Calculated properties

Q: What does DFT (PBEsol) give for As1 In2 P1 (P3m1, No. 156)?
A: The lowest zone-center optical phonon frequency (negative if imaginary) is 44.54 cm⁻¹.

Q: What does MACE-MPA-0 (machine-learned potential) give for Ge1 Ni4 O8 Ti1 (F-43m, No. 216) (remark: not the ground state)?
A: The lowest zone-center optical phonon frequency (negative if imaginary) is 144.0 cm⁻¹.

Task: estimate the SevenNet-l3i5 (machine-learned potential) result for Cs4 F12 Nb1 Pt1 (P-3m1, No. 164).
Answer: lowest zone-center optical phonon frequency (negative if imaginary) 22.95 cm⁻¹

Q: What does PET-OMat-S (machine-learned potential) give for orthorhombic W2C (uniaxial strain ε = -1.6% along [001])?
A: The lowest zone-center optical phonon frequency (negative if imaginary) is 103.7 cm⁻¹.

Task: estimate the PET-OMAD-S (machine-learned potential) result for a free-standing 2D crystal of Sn1 Ta1 Te4 (biaxial strain ε_∥ = +3%).
Answer: lowest zone-center optical phonon frequency (negative if imaginary) 19.34 cm⁻¹

Task: estimate the DFT (r2SCAN) result for corundum-type In2O3 (R-3c, No. 167) (shear strain of +4.5% between the [1-100] and [0001] directions).
Answer: lowest zone-center optical phonon frequency (negative if imaginary) 125.4 cm⁻¹, average electronic part of the relative permittivity 4.479 and long-wavelength refractive index n_∞ averaged over polarisation directions 2.116
In the lab, unstrained In2O3 (Ia-3) shows an electronic permittivity of 3.95 and a refractive index of 2.05 (298 K, at photon energy near the band gap).

Task: estimate the SevenNet-0 (machine-learned potential) result for 2H-Si (under biaxial strain of +3.6% in the (0001) plane).
Answer: lowest zone-center optical phonon frequency (negative if imaginary) 134.2 cm⁻¹

Task: estimate the optB88-vdW result for L12 FePt3 (Pm-3m, No. 221) (remark: not the ground state).
Answer: lowest zone-center optical phonon frequency (negative if imaginary) 97.76 cm⁻¹

Q: What does MACE-MPA-0 (machine-learned potential) give for CoCuAl2 (P4mm)?
A: The lowest zone-center optical phonon frequency (negative if imaginary) is 145.1 cm⁻¹.

Q: What does MACE-MPA-0 (machine-learned potential) give for Na3 Nb1 O8 (I-42m, No. 121)?
A: The lowest zone-center optical phonon frequency (negative if imaginary) is -33.09 cm⁻¹.

Q: What does DFT (PBEsol) give for orthorhombic perovskite BaTiO3 (under biaxial strain of +1.5% in the (010) plane)?
A: The lowest zone-center optical phonon frequency (negative if imaginary) is -169.8 cm⁻¹, the average electronic part of the relative permittivity is 5.993 and the long-wavelength refractive index n_∞ averaged over polarisation directions is 2.448.
Experimentally, unstrained BaTiO3 (P4mm) has an electronic permittivity of 5.76 (approximate, square of visible refractive index 2.4). Experimentally, unstrained BaTiO3 (orthorhombic, Amm2) has a refractive index of 2.395 (at 589 nm, least principal value).

Task: estimate the DFT (PBE) result for alpha-PbO2-type SnO2 (Pbcn).
Answer: lowest zone-center optical phonon frequency (negative if imaginary) 133.7 cm⁻¹